First-principles data

ZnTe (F-43m, #216), neutral interstitial hydrogen (H<sub>i</sub>), 32-atom cell
functional: LDA
remark: doubtful
net spin magnetization integrated over the cell: 0.342 Bohr magnetons
largest local spin magnetic moment μ<sub>spin</sub>: 0.056 Bohr magnetons

In<sub>5</sub>AlN<sub>6</sub> (P3m1, #156), silicon at the nitrogen position (Si<sub>N</sub>) (site 1 of 6), 1 in 18
functional: PBE
remark: doubtful: the moment doesn't fit the electron count, so bands are partly filled on this k-mesh
net spin magnetization integrated over the cell: 0.625 Bohr magnetons
largest local spin magnetic moment μ<sub>spin</sub>: 0.109 Bohr magnetons

CaMgF<sub>4</sub> (Cmmm, #65), lithium at the magnesium position (Li<sub>Mg</sub>), 1 in 4
functional: PBE+D3(BJ)
remark: doubtful
net spin magnetization integrated over the cell: 0.000 Bohr magnetons
largest local spin magnetic moment μ<sub>spin</sub>: 0.000 Bohr magnetons

ordered BaZr<sub>0.5</sub>Ti<sub>0.5</sub>O<sub>3</sub> (Fm-3m, #225), neutral titanium vacancy (V<sub>Ti</sub>), 40-atom cell
functional: r2SCAN
remark: doubtful: the moment doesn't fit the electron count, so bands are partly filled on this k-mesh
net spin magnetization integrated over the cell: 3.334 Bohr magnetons
largest local spin magnetic moment μ<sub>spin</sub>: 0.436 Bohr magnetons

Li2HfWO6 (R3), neutral Li interstitial, 40-atom cell
functional: PBEsol
remark: doubtful
net spin magnetization integrated over the cell: 0.229 Bohr magnetons
largest local spin magnetic moment μ<sub>spin</sub>: 0.035 Bohr magnetons

Zn3In2Te6 (P3m1), Ge substituting for In (4-fold site), 1 in 6
functional: rVV10
remark: doubtful: the moment doesn't fit the electron count, so bands are partly filled on this k-mesh
net spin magnetization integrated over the cell: 0.554 Bohr magnetons
largest local spin magnetic moment μ<sub>spin</sub>: 0.043 Bohr magnetons

ordered Hf<sub>0.5</sub>Zr<sub>0.5</sub>Se<sub>2</sub> (P-3m1, #164), antimony at the selenium position (Sb<sub>Se</sub>) (next to 3 Hf), 1 in 16
functional: LDA
remark: doubtful
net spin magnetization integrated over the cell: 0.203 Bohr magnetons
largest local spin magnetic moment μ<sub>spin</sub>: 0.043 Bohr magnetons

Cd2STe (P3m1), Sb substituting for S, under +3% of biaxial strain in the (0001) plane (on the ordered crystal's own axes), 16.7% Sb
functional: PBEsol
remark: doubtful: the moment doesn't fit the electron count, so bands are partly filled on this k-mesh
net spin magnetization integrated over the cell: 0.535 Bohr magnetons
largest local spin magnetic moment μ<sub>spin</sub>: 0.107 Bohr magnetons